Formula & Space group & Functional & E$_f$ [eV/atom] \\
\hline
monoclinic (CO$_2$)$_2$(SO$_3$) & C2 & r2SCAN+rVV10 & -1.25 \\
cubic Hf$_{13}$Mo$_3$N$_{16}$ & Pm$\bar{3}$m & DFT (r2SCAN) & -1.58 \\
monoclinic Sn$_3$O$_4$F$_4$ & C2/c & r2SCAN+rVV10 & -2.25 \\
cubic HfCoCuSn & F$\bar{4}$3m & DFT (r2SCAN) & -0.21 \\
cubic FeCoP & F$\bar{4}$3m & DFT (r2SCAN) & -0.29 \\
trigonal ordered K$_{0.25}$Li$_{0.75}$NbO$_2$ & P$\bar{3}$m1 & DFT (r2SCAN) & -2.53 \\
monoclinic La$_2$GaN$_3$ & C2/c & DFT (r2SCAN) & -1.26 \\
monoclinic Li$_2$PbO$_2$ & C2/c & DFT (r2SCAN) & -1.63 \\